DFT results

formula  symmetry  system  functional  remark  Al 2p BE shift vs. pristine crystal [eV]
alpha-Al$_2$O$_3$  R$\bar{3}$c, #167  (V$_{O}$ + V$_{O}$) complex, charge +2, atom: Al with 4 O at 1.82 to 1.96 Å, 1.9 Å from the defect  PBEsol ΔSCF on r2SCAN geometries  such values missed their lab check, which had only other elements  0.23